Computed values

According to DFT-r2SCAN, Y2AgAu2 in P4/mbm has a field gradient Vzz (Au) of 17.4 ×10²¹ V/m² and a field gradient's asymmetry (Au) of 0.24.
At the DFT-r2SCAN level, Pt3Ag2Au in P-3m1 shows a field gradient Vzz (Au) of -2.20 ×10²¹ V/m², a field gradient's asymmetry (Au) of 0.00, a quadrupole coupling size (Au) of 29.2 MHz and a highest NQR line (Au) of 14.6 MHz.
At the r2SCAN+rVV10 level, Ba2IrNSe in P4/mmm shows a field gradient Vzz (Ir) of -61.2 ×10²¹ V/m² and a field gradient's asymmetry (Ir) of 0.00.
According to DFT-r2SCAN, Mg4PdPt2Au in R-3m has a field gradient Vzz (Au) of 1.03 ×10²¹ V/m² and a field gradient's asymmetry (Au) of 0.00.